ωB97M-V//ωB97X-D3(BJ) predicts that gaseous SiOF2 (name: difluorooxosilicon) has a weight of Si-centered 3s orbitals in the relaxed anion's excess-electron orbital of 33 %, a weight of Si-centered 3p orbitals in the relaxed anion's excess-electron orbital of 24 %, a weight of O-centered 2p orbitals in the relaxed anion's excess-electron orbital of 20 %, a weight of F-centered 2p orbitals in the relaxed anion's excess-electron orbital of 10 %, a fraction of the relaxed anion's excess-electron orbital outside the occupied free-atom shells of 11 % and a root-mean-square radius of the excess electron's orbital at the optimized anion geometry of 1.7 Å.
ωB97M-V//ωB97X-D3(BJ) predicts that gaseous SiCl2Br (name: bromodichlorosilyl radical) has a weight of Si-centered 3s orbitals in the relaxed anion's excess-electron orbital of 31 %, a weight of Si-centered 3p orbitals in the relaxed anion's excess-electron orbital of 27 %, a weight of Cl-centered 3p orbitals in the relaxed anion's excess-electron orbital of 22 %, a weight of Br-centered 4p orbitals in the relaxed anion's excess-electron orbital of 17 % and a root-mean-square radius of the excess electron's orbital at the optimized anion geometry of 2.1 Å.
ωB97M-V//ωB97X-D3(BJ) gives gaseous SiO2 (name: silicon dioxide) a weight of Si-centered 3s orbitals in the relaxed anion's excess-electron orbital of 37 %, a weight of O-centered 2p orbitals in the relaxed anion's excess-electron orbital of 35 %, a weight of Si-centered 3p orbitals in the relaxed anion's excess-electron orbital of 15 %, a fraction of the relaxed anion's excess-electron orbital outside the occupied free-atom shells of 12 % and a root-mean-square radius of the excess electron's orbital at the optimized anion geometry of 1.8 Å.
ωB97M-V//ωB97X-D3(BJ) predicts that gaseous SiCl3Br (name: bromotrichlorosilane) has a weight of Si-centered 3s orbitals in the relaxed anion's excess-electron orbital of 30 %, a weight of Cl-centered 3p orbitals in the relaxed anion's excess-electron orbital of 23 %, a weight of Br-centered 4p orbitals in the relaxed anion's excess-electron orbital of 22 %, a weight of Si-centered 3p orbitals in the relaxed anion's excess-electron orbital of 19 %, a fraction of the relaxed anion's excess-electron orbital outside the occupied free-atom shells of 4 % and a root-mean-square radius of the excess electron's orbital at the optimized anion geometry of 2.2 Å.